N12-SX run on tetragonal MgZn2SSe2 [I-4m2], +3% biaxial strain in (100), no Poisson relaxation finished: computed band gap = 2.82 eV
r2SCAN+SOC run on BaSrMgMoO6 [F-43m], at 5 GPa finished: computed band gap = 2.50 eV
rev-vdW-DF2 run on CsLiSnCl6 [P312] finished: computed band gap = 2.57 eV
vdW-DF3-opt1 run on monoclinic ZnCdGa4O8 [C2/m] finished: computed band gap = 0.93 eV